Compound, Space group, System, Theory, Result
monoclinic BaNi2P3, "P2_1/c, No. 14", -, PET-OMat-S (machine-learned potential), B0 75 GPa
monoclinic CFeGe2MnSc2(010), "Cm, No. 8", 7.3 Å thick film, PET-OMat-S (machine-learned potential), surface formation energy 1.85 J m-2
cubic Laves phase Al2La, "Fd-3m, No. 227", -, DFT-LDA, D(E) averaged from about 0.4 eV below to about 0.4 eV above EF 0.645 states/eV per atom
monoclinic HfN4O6Ti5, "Cm, No. 8", "vanadium replacing Ti (site 2 of 5), 1 of 15 replaced", r2SCAN+rVV10, energy of substitution 2.19 eV